Simulation summary

- ZrRuPdGa in I-4m2: r2SCAN+SOC D(E) averaged from about 0.4 eV below to about 0.4 eV above E$_F$ 0.321 states/eV per atom
- AgAl$_4$CuNi$_6$ in I4/mmm, no. 139: LAK D(E) averaged from about 0.4 eV below to about 0.4 eV above E$_F$ 0.468 states/eV per atom
- KFeF3 in Pm-3m, O substituting for F, 16.7% O: AM05 D(E) averaged from about 0.4 eV below to about 0.4 eV above E$_F$ 0.492 states/eV per atom, spin polarization near the Fermi level -84.05 %, M$_{tot}$ per cell 8.895 μ_B, largest local magnetic moment (spin contribution) 3.437 μ_B
- CGe$_2$Si$_5$ in P3m1, no. 156, Ga$_\text{Si}$ (site 3 of 5), 1 in 20: vdW-DF2 D(E) averaged from about 0.4 eV below to about 0.4 eV above E$_F$ 0.104 states/eV per atom
- CaMgY$_2$ in P4mm, no. 99: r2SCAN+SOC D(E) averaged from about 0.4 eV below to about 0.4 eV above E$_F$ 1.285 states/eV per atom
- Pd12Ag3Cu in P4/mmm, neutral Ag vacancy (site 2 of 2), 32-atom cell: r2SCAN+D3(BJ)-ATM D(E) averaged from about 0.4 eV below to about 0.4 eV above E$_F$ 0.928 states/eV per atom
- Pt$_{14}$RhW in P4/mmm, no. 123, W$_\text{Pt}^{0}$ (site 2 of 5), 32-atom cell: PBEsol D(E) averaged from about 0.4 eV below to about 0.4 eV above E$_F$ 1.140 states/eV per atom
- Ni$_3$S$_4$ in I4$_1$/amd, no. 141: r2SCAN D(E) averaged from about 0.4 eV below to about 0.4 eV above E$_F$ 0.586 states/eV per atom
- ScTeSe in Cmcm, P substituting for Te, 12.5% P: HISS D(E) averaged from about 0.4 eV below to about 0.4 eV above E$_F$ 0.089 states/eV per atom
- Ba5ZnCd5 in Amm2: PBEsol D(E) averaged from about 0.4 eV below to about 0.4 eV above E$_F$ 0.875 states/eV per atom, mixing energy relative to Ba$_5$Zn$_6$ and Ba$_5$Cd$_6$ in the P$\bar{6}$m2 structure 3.903 meV atom⁻¹
- Ti3TaGe2Si6 in C222: vdW-DF-cx D(E) averaged from about 0.4 eV below to about 0.4 eV above E$_F$ 0.291 states/eV per atom
- BiCLa$_3$ in Pm$\bar{3}$m, no. 221: WC D(E) averaged from about 0.4 eV below to about 0.4 eV above E$_F$ 0.770 states/eV per atom
- AlB$_8$Ta$_3$ in P6/mmm, no. 191: vdW-DF-cx (remark: doubtful: the average over energy may be far from the value at the Fermi level itself, and can even change the other way) D(E) averaged from about 0.4 eV below to about 0.4 eV above E$_F$ 0.240 states/eV per atom
- Al$_8$Co$_4$Cu$_3$Ir in Pmm2, no. 25, Li$_\text{Cu}$ (next to 8 Al, 5 Cu and 1 Ir), 1 in 6: LDA D(E) averaged from about 0.4 eV below to about 0.4 eV above E$_F$ 0.414 states/eV per atom, M$_{tot}$ per cell 0.044 μ_B, largest local magnetic moment (spin contribution) 0.013 μ_B
- Au$_3$Pd$_3$V$_2$ in Fmmm, no. 69: r2SCAN D(E) averaged from about 0.4 eV below to about 0.4 eV above E$_F$ 0.607 states/eV per atom, spin polarization near the Fermi level 81.62 %, largest local magnetic moment (spin contribution) 2.417 μ_B
- Ca$_2$GaIn$_8$ in Cmmm, no. 65, Ge$_\text{In}$ (site 3 of 3), 1 in 24: r2SCAN+D3(BJ)-ATM D(E) averaged from about 0.4 eV below to about 0.4 eV above E$_F$ 0.414 states/eV per atom
- linzhiite (FeSi$_2$): r2SCAN+rVV10+SOC D(E) averaged from about 0.4 eV below to about 0.4 eV above E$_F$ 0.376 states/eV per atom
- Ge$_3$Sb$_2$SeTe$_5$ in Cm, no. 8, V$_\text{Ge}^{0}$ (site 1 of 3), 33-atom cell: r2SCAN+rVV10 D(E) averaged from about 0.4 eV below to about 0.4 eV above E$_F$ 0.271 states/eV per atom
- NiAs-type AlAs in P63/mmc: optPBE-vdW D(E) averaged from about 0.4 eV below to about 0.4 eV above E$_F$ 0.237 states/eV per atom
- CaInLa$_2$ in P4/mmm, no. 123, V$_\text{Ca}^{0}$, 32-atom cell: PBEsol D(E) averaged from about 0.4 eV below to about 0.4 eV above E$_F$ 1.166 states/eV per atom
- In$_2$Ti$_5$ in C2/m, no. 12, Ga$_\text{In}$, 1 in 8: r2SCAN+D3(BJ)+SOC D(E) averaged from about 0.4 eV below to about 0.4 eV above E$_F$ 1.011 states/eV per atom
- BaMg$_6$Sn$_2$ in P4/mmm, no. 123, Li$_\text{Mg}$ (14-fold site), 1 in 24: PBEsol D(E) averaged from about 0.4 eV below to about 0.4 eV above E$_F$ 0.348 states/eV per atom
- Nb4Mo5 in P-3m1: AM05 D(E) averaged from about 0.4 eV below to about 0.4 eV above E$_F$ 0.575 states/eV per atom
- N$_6$NbTi$_2$Zr$_3$ in P3m1, no. 156, Sb$_\text{Nb}$, 1 in 4: v2-sregTM D(E) averaged from about 0.4 eV below to about 0.4 eV above E$_F$ 0.381 states/eV per atom